formula  system  functional  remark  result
reaction RhH(PF3)4* → RhH(PF3)3* + PF3* on Si-terminated MnP-type RhSi(011) (axes b < a < c)  -  RPBE//rev-vdW-DF2  the reactant is unbound in this method, so this means little  activation barrier from the adsorbed reactant 1.01 eV
amorphous InGaZnO4 of low density (5.53 g/cm³)  O atom (bonded to 2 In, 1 Ga and 1 Zn at 1.86 to 2.32 Å), defect-free, quenched sample 7  HSE06 on r2SCAN geometries  such values missed their lab check; a learned potential made the glass  quadrupole coupling C_Q of ¹⁷O 4.68 MHz